{"compound": "ordered SrZr0.5Ti0.5O3", "space_group": "C2/m, monoclinic", "system": "V_Zr[0] center, 40 atoms per supercell, pure elements as reference", "method": "r2SCAN+D3(BJ)-ATM", "defect formation energy [eV]": 16.91}
{"compound": "Hf2RhAl3", "space_group": "R-3m, rhombohedral", "system": "Rh_Hf[0] center, 24 atoms per supercell, pure elements as reference", "method": "DFT-LDA", "remark": "doubtful: it includes the strain energy of another functional's geometry", "defect formation energy [eV]": 0.06}